[GGA-PBEsol] MoCrC [P3m1]: volume = 10.9 Å³/atom
[SCAN] SrCaYAgSe4 [P2/m]: volume = 26.2 Å³/atom
[PET-OMAD-S (machine-learned potential)] PdCuIn4 [I422]: volume = 19.5 Å³/atom
[r²SCAN] Ba2N2F [C2/c]: volume = 19.8 Å³/atom
[GGA-PBEsol] FeSbTe [P21/c]: volume = 19.8 Å³/atom
[BLYP] YLuNi2In4 [Amm2]: volume = 21.7 Å³/atom
[MACE-MPA-0 (machine-learned potential)] FePt2Ni [C2/m]: volume = 13.8 Å³/atom
[GGA-PBEsol] Cd4Sn2SeS7 [Pm]: volume = 26.1 Å³/atom